Simulation summary

Cd4GaSbTe4 (R3m) by r²SCAN+D3 → calculated band gap 0.4 eV
BaMn2Cu2As3 (P-4m2) by r2SCAN meta-GGA → calculated band gap 0.0 eV
Ag4K2S3 (#12) by DFT (PBE) → calculated band gap 0.1 eV
F6PbSn (#148) by DD-r²SCANH with spin-orbit coupling → calculated band gap 8.3 eV